DFT results

gaseous MoO2((CH3)3CNH)(acac), acac: acetylacetonate by ωB97X-D3(BJ) -> electric dipole magnitude 5.43 D
gaseous Co(hfac)2(H2O)2, from the crystal with space group C2/c, 2 formula units per primitive cell by rev-vdW-DF2 -> magnitude of the molecular dipole 3.76 D, mean r(Co–O) 2.053 Å
gaseous Pt(SiCl3)(MeCp)(CH3)2 by ωB97X-D3(BJ) -> electric dipole magnitude 5.09 D
gaseous In(OH)F2 by ωB97X-D3(BJ) -> electric dipole magnitude 2.15 D
gaseous RuH(CH2CHCH2)2(CH3) by ωB97X-D3(BJ) (remark: a species has a lower, rearranged form) -> electric dipole magnitude 1.38 D
gaseous WO(NH2)3Cl by ωB97X-D3(BJ) -> electric dipole magnitude 1.89 D
gaseous S(OH)(OtBu), name: (tert-butoxo)(hydroxo)sulfur by ωB97M-V without VV10//ωB97X-D3(BJ) -> permanent dipole moment (PDM) 1.12 D
gaseous Ti(CH3O)2Br2 by ωB97X-D3(BJ) -> electric dipole magnitude 4.59 D
gaseous La(OH)(OEt)2, name: diethoxo(hydroxo)lanthanum by ωB97M-V without VV10//ωB97X-D3(BJ) -> permanent dipole moment (PDM) 2.31 D
gaseous Hf(CH3)2Cl2 by ωB97X-D3(BJ) -> electric dipole magnitude 1.64 D
gaseous Sc(OH)(OEt)2, name: diethoxo(hydroxo)scandium by ωB97M-V without VV10//ωB97X-D3(BJ) -> permanent dipole moment (PDM) 0.35 D
gaseous Al(CH3O)2F by ωB97X-D3(BJ) -> electric dipole magnitude 1.95 D
gaseous CoFCl(tmeda), name: chlorofluoro(tetramethylethylenediamine)cobalt by ωB97M-V without VV10//ωB97X-D3(BJ) -> permanent dipole moment (PDM) 7.85 D
gaseous quartet Rh(C2H5)F5 by ωB97X-D3(BJ) (remark: a species has a lower, rearranged form; a species is a high-lying quartet, not what would really form) -> electric dipole magnitude 7.26 D
gaseous WH(CH3CH(CH3)O)Cp2 by ωB97X-D3(BJ) -> electric dipole magnitude 2.42 D
gaseous Rh(CH2CHCHCH2)(PH2) by ωB97X-D3(BJ) -> electric dipole magnitude 2.95 D